Simulation summary

1. monoclinic Sr$_{7}$W$_{4}$O$_{19}$ [C2/m], substitutional Sb on the W site ($\mathrm{Sb_{W}}$): r2SCAN, against HSE06's band edges acceptor charge transition level referenced to the VBM 1.23 eV, deepest defect transition level, from the nearer of the VBM and CBM 1.23 eV
2. orthorhombic Li$_{2}$Tl$_{2}$SnTe$_{4}$ [Fmm2]: a fit to the RPA's screening (on r2SCAN's bands) inverse screening length μ 1.13 Å⁻¹
3. PaSbO5 [C2/c]: r2SCAN, harmonic lowest zone-centre optical mode frequency calculated with r2SCAN (negative if imaginary) 87 cm-1, frequency of the top phonon branch at Γ at the r2SCAN level, ignoring LO-TO splitting 833 cm-1, lowest wavenumber of the cell-doubling phonons calculated with r2SCAN (negative if imaginary) 60 cm-1, largest imaginary phonon frequency (r2SCAN, given as negative, 0 if none) 0 cm-1, highest frequency in the r²SCAN phonon dispersion 903 cm-1, ⟨ω$_{ph}$⟩ (r2SCAN) 355 cm-1
4. Y2MgNi2 [P4/mbm], (310) surface, no spin: r2SCAN meta-GGA surface formation energy 1.23 J/m²
5. tetragonal double perovskite Sr$_{2}$GaSbO$_{6}$: DD-r2SCANH with spin-orbit coupling DD-r2SCANH minimum direct gap minus fundamental gap 0.00 eV
6. cubic Ti$_{6}$HgBi(100) [Pm-3]: r2SCAN meta-GGA surface formation energy 1.55 J/m²
7. rhombohedral Co$_{2}$Pt$_{3}$ [R-3m]: r2SCAN meta-GGA mean atomic volume 13.9 Å^3/atom
8. monoclinic LaIrO$_{4}$(100) [P2$_{1}$/c]: RPBE adsorption energy of atomic oxygen at the GGA-RPBE level 2.78 eV
9. cubic ThSe [Fm-3m]: r2SCAN meta-GGA D$_{calc}$ 9.84 g/cm³, energy above the convex hull of competing phases 8 meV atom⁻¹, cohesive energy 5.95 eV/atom, N(E$_{F}$) 0.72 per eV per atom [experimental value: density = 10.16 g/cm³ (NaCl type, X-ray density, X-ray diffraction)]
10. PtZr7O16 [P1]: r2SCAN meta-GGA D$_{calc}$ 6.63 g/cm³, cohesive energy 7.03 eV/atom
11. tetragonal Tl$_{2}$PbBi(001) [P4mm], alternative termination: DFT (PBEsol) surface formation energy 0.34 J/m²
12. orthorhombic MgCuGa [Amm2]: r2SCAN meta-GGA mean atomic volume 15.5 Å^3/atom